Compound & Symmetry & Case & Theory & Result \\
\hline
K$_{2}$PdSe$_{2}$ & Immm & - & r2SCAN+rVV10 and r2SCAN & Frohlich constant for electrons 1.49; E$_{b}$ (electron polaron) 31 meV; electron polaron mass 0.76 mₑ; effective longitudinal optical phonon frequency 20 meV \\
BiGaAl$_{2}$S$_{6}$ & C2/c & at T = 300 K & r2SCAN+rVV10 & 100 × F$_{cubic}$/F$_{harmonic}$ at classical thermal displacements 18; percent 4-phonon contribution to τ⁻¹ of heat-carrying phonons 11; off-diagonal contribution to lattice thermal conductivity in percent 13 \\